{"compound": "amorphous HfO2 with 6.7 OH per nm²", "system": "reaction [C6H6N]* + GaCl3 → Cl* + [C6H6N]GaCl2 at a full inhibitor layer of aniline (bound by aniline + OH* → C6H6N* + H2O; 4.2 per nm²), 1.19 nm² cell", "method": "HSE06-D3(BJ)//r2SCAN+rVV10", "remark": "not checked against measurements; one patch of a glass that a learned potential made", "overall reaction energy, separated reactants to separated products [eV]": -0.14}
{"compound": "TiN(111) with a full monolayer of O at the next-layer N lattice sites and 1/3 ML H bonded to O", "system": "reaction O-H* + Hf(MeCp)2Me2 → O-Hf(MeCp)2Me* + CH4 (Hf(MeCp)2Me2 = dimethylbis(methylcyclopentadienyl)hafnium), 1.62 nm² cell", "method": "rev-vdW-DF2//r2SCAN+rVV10", "remark": "not checked against measurements", "overall reaction energy, separated reactants to separated products [eV]": -1.73}